DFT results

monoclinic HfO2, (N(O) + S(O)) complex, charge 0, spin 1/2, on the O site with 4 Hf at a mean 2.20 Å and the O site with 3 Hf at a mean 2.08 Å, about C1 symmetry, nucleus: O with 4 Hf at 2.14 to 2.25 Å, 2.61 Å from the atom with the most spin | HSE06 hybrid DFT (remark: this charge is never the stable one) | isotropic ¹⁷O hyperfine coupling a -8.37 MHz | axial ¹⁷O hyperfine coupling b (A∥ = a + 2b) -4.01 MHz | quadrupole coupling eQVzz/h of ¹⁷O -0.63 MHz | field-gradient asymmetry η 0.63 | net spin on the atom (in its Voronoi cell) 0.023 electrons | net s spin on the atom (in its PAW sphere) 0.001 electrons
β-Si3N4(0001) at a coverage of 6.0 Cl nm⁻² plus 6.0 NH nm⁻², etch step Cl2(g) → Cl (near the surface, with no covalent bond to it) + Cl (on the site's own Si), with the surface's Si-Cl parted, which frees Cl, where Cl isn't free, but shares its unpaired electron with Cl, 2.6 Å away (the first reaction of Cl2 near the Si-N back bond (to *N) of (*N)2(*NH)SiCl), 1.50 nm² cell | transition-state theory on r2SCAN+rVV10 (remark: this method missed its lab check on barriers; a spin crossing wasn't calculated; another bond may react more easily; its electronic state is in doubt) | log10 of the rate of crossing the barrier in s⁻¹ (from the gas at 1 Torr, per free site, 25 °C) -47.2 | log10 of the rate of crossing the barrier in s⁻¹ (from the gas at 1 Torr, per free site, 250 °C) -25.7 | log10 of the rate of crossing the barrier in s⁻¹ (from the gas at 1 Torr, per free site, 600 °C) -14.2 | log10 of the rate constant of crossing the barrier in s⁻¹ (from the adsorbed state, 25 °C) -40.8 | log10 of the rate constant of crossing the barrier in s⁻¹ (from the adsorbed state, 250 °C) -18.2